1. SiGe in P3m1: GFN1-xTB (tight binding) theoretical largest Eg near the Fermi energy 0.305 eV, theoretical HOMO-LUMO energy gap ΔEHL 0.305 eV [measured: Si0.5Ge0.5 (alloy, amorphous): optical gap 1.43 eV (film, hydrogenated a-Si,Ge:H, about 50 at.% Ge, magnetron sputtered, Tauc plot)]
2. TaWGe2Si2 in Amm2, Ga at the Ge position (next to 5 Si, 2 Ta and 3 W), 1 out of 12: LDA (remark: doubtful: it includes the strain energy of another functional's geometry) substitutional energy 0.17 eV
3. K6Cl5Br in P2/m: MACE-MPA-0 (machine-learned potential) atomic volume 33.5 Å³/atom
4. Ta2TiC3 in Immm, (001) surface, 9.3 Å film: LDA D(E) averaged from about 0.2 eV below to about 0.2 eV above EF 0.351 states/eV per atom
5. ordered Ta0.75Nb0.25C in C2/m, (010) slab, 4.7-Å-thick slab: PBEsol specific surface energy 3.72 J/m²
6. Cu4SnN4 in P-43m, S at the N position, 1 out of 16: PBE D(E) averaged from about 0.4 eV below to about 0.4 eV above EF 0.725 states/eV per atom
7. TiVO4 in Cmmm, (010) surface, 9.9 Å film: vdW-DF2 D(E) averaged from about 0.2 eV below to about 0.2 eV above EF 0.339 states/eV per atom, spin polarization around the Fermi energy 99.99 %, maximum atom-resolved spin moment 1.374 Bohr magnetons
8. OsPt4 in R-3m, (10-11) surface, 9.5 Å film: PBEsol average nearest-neighbour interatomic distance 2.630 angstrom, height difference between the highest and lowest nuclei in the film 9.261 angstrom, minimum distance between any two atoms 2.583 angstrom
9. PdNi3Si4 in P2_1/m: PBE compression modulus 161 GPa
10. NbPt2Si3 in Pmc2_1, neutral Nb-on-Pt antisite defect (5-fold site), vs. pure elements, 24 atoms/cell: PBEsol (remark: doubtful: it includes the strain energy of another functional's geometry) ΔEf 2.39 eV
11. rock salt barium monosulfide, (001) slab, 19.3-Å-thick slab: r2SCAN theoretical band gap 2.41 eV [measured: bulk BaS (Fm-3m): band gap 4.0 eV]
12. MgInAl2Si2 in Pmn2_1: PET-MAD-S 1.6 (machine-learned potential) softest optical mode frequency at q = 0 (negative if unstable) 71.36 cm⁻¹
13. ordered Ga0.5Al0.5As in Cm, neutral As vacancy (site 2 of 6), calculated in a cell of 36 atoms: r2SCAN avg. 1NN radial relaxation around the defect (+ outward, − inward) -0.217 angstrom, largest displacement magnitude among host-lattice atoms 0.348 angstrom
14. ordered Ge0.7Si0.3 in R3m, neutral Ge vacancy (site 1 of 7), calculated in a cell of 40 atoms: PBE avg. 1NN radial relaxation around the defect (+ outward, − inward) -0.625 angstrom, largest displacement magnitude among host-lattice atoms 2.121 angstrom
15. AlBP2, freestanding sheet: PET-OMAD-S+D3(BJ) (machine-learned potential) (remark: doubtful: the cell and its end members may not have kept one structure) mixing energy relative to isostructural BP and AlP sheets 200.5 meV atom⁻¹
16. TiHf2S6, freestanding sheet: PBEsol theoretical band gap 0.49 eV
17. ordered Zn0.5Cd0.5Se in R3m, (11-20) slab, 4.1-Å-thick slab: PET-OMat-S (machine-learned potential) specific surface energy 0.20 J/m²
18. ordered MoSe0.5Te1.5 in P-3m1: rev-vdW-DF2 lattice parameter a 3.476 angstrom, c 27.63 angstrom
19. ordered PbS0.5Se0.5 in P4mm, (110) slab, 15.3-Å-thick slab: LDA ionisation energy 4.50 eV
20. CdHg3Te4 in P-43m, Li substituting for Cd, 1 in 4: PBEsol substitutional energy -0.35 eV
21. Li4PbSe2I2 in P4/mmm, S at the I position (8-fold site), 1 out of 8: PBE maximum atom-resolved spin moment 0.060 Bohr magnetons
22. Fe2NiSi in F-43m, (110) surface, 5.9 Å film: PBEsol specific surface energy 2.21 J/m²
23. ordered Sn0.5Si0.25Ge0.25O2 in Immm: SevenNet-0 (machine-learned potential) Voigt–Reuss–Hill shear modulus 107.0 GPa, Hill Young's modulus EH 275.2 GPa, Γ-point frequency of the computational cell's topmost phonon branch 786.8 cm⁻¹, ΔH_mix relative to SnGeO4 (Cmmm) and SnSiO4 (Cmmm) 4.600 meV atom⁻¹, Poisson's ratio (Voigt–Reuss–Hill average) 0.286, polycrystalline P-wave velocity 7.695 km s⁻¹
24. vulcanite (CuTe) in Pmmn, sheet, 3 layers: PBE+D3 cleavage energy 0.47 J/m²